HSE06 gives Ag6Ge2O7 (P21, no. 4) (+2% [001] uniaxial strain) a maximum distance from Ge to its first-shell neighbors of 1.796 Å and a ⟨ε⊥⟩ of -0.743 %.
r2SCAN predicts that Cs3AuGe4 (Pmmn, no. 59) has a maximum distance from Ge to its first-shell neighbors of 2.736 Å.
r²SCAN+rVV10 predicts that ordered Sn0.5Ge0.5Se0.25Te0.75 (Pm, no. 6) (-0.8% [010] uniaxial strain) has a maximum distance from Ge to its first-shell neighbors of 2.785 Å and a ⟨ε⊥⟩ of 0.346 %.
r2SCAN predicts that PtPd2NiGe4 (Pm, no. 6) (+3% [001] uniaxial strain) has a maximum distance from Ge to its first-shell neighbors of 2.866 Å and a ⟨ε⊥⟩ of -0.978 %.